First-principles data

When Si2CGe (space group P3m1) is calculated with LDA, the near-Fermi-level density of states (DOS, window half-width ≈ 0.4 eV) is 0.157 states/eV per atom. We ran GGA-PBEsol on substitutional tantalum on the zirconium site in HfN3TiZr (space group P3m1, trigonal) (1 of 4 replaced) and found that its near-Fermi-level density of states (DOS, window half-width ≈ 0.4 eV) is 0.340 states/eV per atom. When substitutional copper on the manganese site in As2KMn2 (space group I4/mmm, tetragonal) (1 of 10 replaced) is calculated with r²SCAN, the near-Fermi-level density of states (DOS, window half-width ≈ 0.4 eV) is 0.463 states/eV per atom, the spin polarisation near the Fermi level is 8.14 %, the cell spin magnetic moment is 2.375 μB and the largest atomic spin magnetic moment is 3.654 μB. When Na substituting for Ca in CaHgGeSb2 (space group P-6m2) (1 in 6) is calculated with TPSS, the near-Fermi-level density of states (DOS, window half-width ≈ 0.4 eV) is 0.484 states/eV per atom. When CuIrNi (space group P3m1, trigonal) is calculated with WC, the near-Fermi-level density of states (DOS, window half-width ≈ 0.4 eV) is 1.197 states/eV per atom, the spin polarisation near the Fermi level is -18.11 % and the largest atomic spin magnetic moment is 0.500 μB. We ran LDA on substitutional phosphorus on the nitrogen site in rock salt NZr (1 of 16 replaced) and found that its near-Fermi-level density of states (DOS, window half-width ≈ 0.4 eV) is 0.323 states/eV per atom. When CoMoPtRuSi8 (space group P2/m, monoclinic) is calculated with GGA-PBE, the near-Fermi-level density of states (DOS, window half-width ≈ 0.4 eV) is 0.426 states/eV per atom. We ran GGA-PBEsol on substitutional titanium on the molybdenum site in C2LiMo (space group R-3m, rhombohedral) (1 of 7 replaced) and found that its near-Fermi-level density of states (DOS, window half-width ≈ 0.4 eV) is 0.431 states/eV per atom. When MoSe2TaTe2 (space group P3m1, trigonal) ((0001) biaxial strain, ε_∥ = +1.2%) is calculated with LDA, the near-Fermi-level density of states (DOS, window half-width ≈ 0.4 eV) is 0.416 states/eV per atom. We ran GGA-PBE on a neutral nitrogen monovacancy (next to 1 Hf and 5 Ti) in HfN3Ti2 (space group I4/mmm, tetragonal) (calculated in a cell of 30 atoms) and found that its near-Fermi-level density of states (DOS, window half-width ≈ 0.4 eV) is 0.430 states/eV per atom. When fluorite-type ScH2 (space group Fm-3m) is calculated with SCAN, the near-Fermi-level density of states (DOS, window half-width ≈ 0.4 eV) is 0.218 states/eV per atom. When Hf substituting for Zr in ZrTiSi2 (space group Pmn21) (under -3% of biaxial strain in the (001) plane (on the ordered crystal's own axes), 12.5% Hf) is calculated with GGA-PBE, the near-Fermi-level density of states (DOS, window half-width ≈ 0.4 eV) is 0.359 states/eV per atom. When PtSe2Te2Ti (space group P-3m1, trigonal) is calculated with LDA, the near-Fermi-level density of states (DOS, window half-width ≈ 0.4 eV) is 0.627 states/eV per atom, the largest atomic spin magnetic moment is 0.000 μB and the spin polarisation near the Fermi level is 12.80 %. We ran PBE+D3(BJ) on a neutral S vacancy (next to 3 Ti) in TiSnS2Te2 (space group P3m1) (24-atom cell) and found that its near-Fermi-level density of states (DOS, window half-width ≈ 0.4 eV) is 0.670 states/eV per atom. When substitutional vanadium on the zirconium site in P2Zr (space group Pnma, orthorhombic) (1 of 8 replaced) is calculated with TPSS, the near-Fermi-level density of states (DOS, window half-width ≈ 0.4 eV) is 0.285 states/eV per atom. We ran LDA (VWN)+SOC on a 2D sheet of ClY (remark: doubtful) and found that its near-Fermi-level density of states (DOS, window half-width ≈ 0.4 eV) is 1.065 states/eV per atom.